DFT results

- low-density a-InGaZnO₄ (ρ = 4.75 g/cm³), In atom (neighbours O at 2.06, 2.09, 2.11 and 2.12 Å; nearest metal Ga at 3.12 Å; 2.24 Å from the defect) at an O vacancy (charge +1; the missing O was bonded to 3 In; nearest metals In at 2.0 Å, In at 2.2 Å, In at 2.3 Å, Ga at 3.3 Å and Ga at 3.7 Å): LAK on r2SCAN geometries (remark: not checked against measurements; a learned potential made the glass; the isotropic part lacks core polarization; this form is never the stable one in HSE06) isotropic ¹¹⁵In hyperfine coupling 373 MHz, principal ¹¹⁵In hyperfine value (smallest in size) 358 MHz, principal ¹¹⁵In hyperfine value (middle in size) 360 MHz, principal ¹¹⁵In hyperfine value (largest in size) 401 MHz
- amorphous In-Ga oxide (In:Ga = 2:1), In atom (neighbours O at 2.12, 2.18, 2.23, 2.24 and 2.32 Å; nearest metal Ga at 3.39 Å; 2.28 Å from the defect) at an O vacancy (charge +1; the missing O was bonded to 1 In and 2 Ga; nearest metals Ga at 1.8 Å, Ga at 2.1 Å, In at 2.3 Å, In at 3.1 Å and In at 3.5 Å): LAK on r2SCAN geometries (remark: not checked against measurements; a learned potential made the glass; it may ionize in a larger cell; the isotropic part lacks core polarization; this form is never the stable one in HSE06) isotropic ¹¹⁵In hyperfine coupling 719 MHz, principal ¹¹⁵In hyperfine value (smallest in size) 697 MHz, principal ¹¹⁵In hyperfine value (middle in size) 701 MHz, principal ¹¹⁵In hyperfine value (largest in size) 758 MHz
- non-crystalline In–Ga–Zn oxide with [In]:[Ga]:[Zn] = 1:2:1, In atom (neighbours O at 2.13, 2.19, 2.28, 2.43 and 2.61 Å; nearest metal Ga at 2.98 Å; 2.55 Å from the defect) with the most spin in its sphere at an O vacancy holding one H (charge 0; as H on metal; the missing O was bonded to 3 In and 1 Ga; nearest metals Ga at 2.2 Å, In at 2.4 Å, In at 2.5 Å, In at 2.6 Å and Zn at 3.1 Å): DFT (r2SCAN) (remark: not checked against measurements; a learned potential made the glass; it may ionize in a larger cell; this method's Ga and In couplings were 30 to 70% too small in two measured radicals; the isotropic part lacks core polarization; this form is never the stable one in HSE06) isotropic ¹¹⁵In hyperfine coupling 7073 MHz, principal ¹¹⁵In hyperfine value (smallest in size) 7019 MHz, principal ¹¹⁵In hyperfine value (middle in size) 7029 MHz, principal ¹¹⁵In hyperfine value (largest in size) 7171 MHz
- amorphous In-Zn-O with In:Zn = 1:1, In atom (neighbours O at 2.09, 2.17, 2.21 and 2.26 Å; nearest metal Zn at 3.01 Å; 2.01 Å from the defect) with the most spin in its sphere at an O vacancy (charge +1; the missing O was bonded to 2 In and 1 Zn; nearest metals In at 2.0 Å, Zn at 2.1 Å, In at 2.2 Å, In at 3.1 Å and In at 3.3 Å): DFT (r2SCAN) (remark: not checked against measurements; a learned potential made the glass; it may ionize in a larger cell; this method's Ga and In couplings were 30 to 70% too small in two measured radicals; the isotropic part lacks core polarization; this form is never the stable one in HSE06) isotropic ¹¹⁵In hyperfine coupling 3222 MHz, principal ¹¹⁵In hyperfine value (smallest in size) 3137 MHz, principal ¹¹⁵In hyperfine value (middle in size) 3140 MHz, principal ¹¹⁵In hyperfine value (largest in size) 3388 MHz
- amorphous In-Zn-O with In:Zn = 1:2, metal with the most spin at an O vacancy (charge +1): DFT (r2SCAN) (remark: not checked against measurements; a learned potential made the glass; this method's Ga and In couplings were 30 to 70% too small in two measured radicals; the isotropic part lacks core polarization; such forms are almost never the stable ones; most sites may ionize in a larger cell; some sites aren't minima in HSE06) isotropic ¹¹⁵In hyperfine coupling (mean over 12 sites where that is In) 2179 MHz, isotropic ¹¹⁵In hyperfine coupling (lowest of 12 sites where that is In) 1160 MHz, isotropic ¹¹⁵In hyperfine coupling (highest of 12 sites where that is In) 3582 MHz, scatter (1σ) of the isotropic ¹¹⁵In hyperfine coupling (over 12 sites where that is In) 638 MHz